First-principles data

formula & symmetry & case & functional & remark & ionisation energy [eV] \\
\hline
Zn2PCl & - & sheet & HSE06@PBE & doubtful & 4.69 \\
Ga2SeS & P3m1 & sheet, 1 layer & r2SCAN & doubtful & 6.45 \\
tetragonal WO$_3$ & P4/ncc & (100)-oriented surface, t$_{film}$ = 13.1 Å & PBEsol & - & 8.60 \\
ordered MgSe$_{0.25}$Te$_{0.75}$ & P3m1 & (11-20)-oriented surface, t$_{film}$ = 11.3 Å & LDA & - & 6.09 \\